Computed values

formula & symmetry & case & theory & remark & result \\
\hline
free-standing ZrO2 slab (parent phase: polar orthorhombic Pca21, orientation: (110), cation layers: 8) & - & polar axis [001], 1 added O (peroxo) per side per 37 Å² cell & r2SCAN+rVV10 & not checked against measurements; the k-mesh can miss a band edge & ionisation energy (mean of both faces) 6.15 eV; electron affinity (mean of both faces) 2.48 eV; calculated band gap (counting any surface states) 3.67 eV \\
Ga dangling bond (backed by three N) with Si in place of the Ga near the interface of SiO2 on the polar faces of GaN & - & depth 0.7 Å in the GaN, Ga-polar (0001) face against SiO2, interface 1 & HSE06 & one site in one model & net spin moment (charge state +1) 1 μB; length of the Si atom's shortest bond, to N (charge state +1) 1.756 Å; intrinsic atomic orbital (IAO) charge of the Si atom (charge state +1) 1.13 e; largest Hirshfeld spin of one atom, on Si (charge state +1) 0.58 μB \\
zinc-blende indium arsenide & F-43m & Te on the As site, Δμ_i = 0 for all elements, relative to the elemental phases & rev-vdW-DF2 with HSE06 band edges & not checked against measurements & formation energy with Fermi level in mid gap -0.29 eV; most stable charge with Fermi level in mid gap 1 e \\
amorphous oxide of Ga and Zn in the atomic ratio 1:1 & - & O atom (bonded to 1 Ga and 2 Zn at 1.86 to 1.93 Å), no defects, quench #2 & LAK on r2SCAN geometries & such values missed their lab check; a learned potential made the glass & quadrupole coupling C_Q of ¹⁷O 4.41 MHz \\